First-principles data

La2Ir3RhGe4 in P-4m2, no. 115, external pressure of 20 GPa; LDA; volume 16.3 Å^3/atom
TaMo3Rh2Co2 in Fmm2; HSE06; formation energy from the elements 0.04 eV atom⁻¹
NbGeO4 in Cmmm, no. 65; BEEF-vdW; electronic DOS in a window of about ±0.2 eV centered on the Fermi energy 0.260 states/eV per atom
La5As4Sb in I4/mmm, no. 139, under biaxial strain of +0.75% in the (001) plane; HSE06; computed energy gap 0.00 eV
NiPt2Cu3 in Pmmm; r²SCAN; formation energy from the elements -0.11 eV atom⁻¹
CsAgF4 in P4/mmm; PBEsol; formation energy from the elements -1.73 eV atom⁻¹
FeIr4 in C2/m, no. 12, under biaxial strain of -3% in the (001) plane; optB88-vdW; magnetization M 0.00 Bohr magnetons per atom
fcc iridium in Fm-3m, no. 225, under biaxial strain of -3% in the (110) plane; optB88-vdW; electronic DOS in a window of about ±0.2 eV centered on the Fermi energy 0.943 states/eV per atom; mean Fermi velocity ⟨vF⟩ 7.691 10⁵ m/s; energy difference ΔE with respect to the unstrained lattice 60.78 meV atom⁻¹; ⟨σ∥⟩ (tension positive) -23.00 GPa